DFT results

Calculations on V₄Mo₃Tc [R-3m] with r2SCAN meta-GGA yield a ΔHf of -0.2 eV/atom. With DFT (PBEsol), we obtain for Sc₂SiSb [Cmcm] a ΔHf of -0.9 eV/atom. Calculations on La₂CuPd₅S₈ [Pmmm] with DFT (PBEsol) yield a ΔHf of -1.0 eV/atom. With r2SCAN meta-GGA, we obtain for Mo₃S₃Br [R-3] a ΔHf of -0.8 eV/atom. Calculations on MgAgAs-type HoPdSb with r2SCAN meta-GGA yield a ΔHf of -1.3 eV/atom. Calculations on Li₅CoN₃ [Imm2] with r2SCAN meta-GGA yield a ΔHf of -0.4 eV/atom. Calculations on Sr3Y8CuF32 [Pm] with r²SCAN0 yield a ΔHf of -4.3 eV/atom. Calculations on IrCu [R-3m] with r2SCAN meta-GGA yield a ΔHf of 0.1 eV/atom. Calculations on Pb₃WN₄ [R3m] with HSE06 hybrid DFT yield a ΔHf of 0.3 eV/atom. Calculations on BeSi₄O₉ [Ccc2] with PBE0 yield a ΔHf of -2.9 eV/atom. Calculations on ZrFe₄Al₈ [I4/mmm] with r2SCAN meta-GGA yield a ΔHf of -0.4 eV/atom. Calculations on LiHf₂ZrSe₆ [P-31m] with r2SCAN meta-GGA yield a ΔHf of -1.6 eV/atom. Calculations on BiHf₇Zr₈O₃₂ [P-42m] with r2SCAN meta-GGA yield a ΔHf of -3.6 eV/atom. With r2SCAN meta-GGA, we obtain for Fe₄CoBi₂ [I4/mcm] a ΔHf of 0.3 eV/atom. With r2SCAN meta-GGA, we obtain for Sr₂Ge₄TeO₁₂ [P4/nbm] a ΔHf of -2.0 eV/atom. With r2SCAN meta-GGA, we obtain for Ta₄Mo₉Sb₂As₂ [C2/m] (NSP calculation) a ΔHf of -0.1 eV/atom. With HSE06+D3, we obtain for W₃O₈(SO₄) [P2₁] a ΔHf of -1.8 eV/atom. Calculations on Bi₃Sc₂IrO₉ [P-3] with HSE06+D3 yield a ΔHf of -1.9 eV/atom. With r2SCAN meta-GGA, we obtain for NaHg₂AlO₄ [P4₂/mcm] a ΔHf of -1.5 eV/atom. Calculations on Sc7VO12 [C2/c] with HSE06 hybrid DFT yield a ΔHf of -3.6 eV/atom. With r2SCAN meta-GGA, we obtain for TaVNi [Cmcm] a ΔHf of -0.2 eV/atom. With r2SCAN meta-GGA, we obtain for NiMoN₂ [P6₃/mmc] a ΔHf of -0.3 eV/atom. With PBE0, we obtain for LiSr₂₃Zr₄O₃₂ [Cm] a ΔHf of -2.9 eV/atom. Calculations on manganese tetraboride [P2₁/c] (NSP calculation) with r2SCAN meta-GGA yield a ΔHf of -0.2 eV/atom.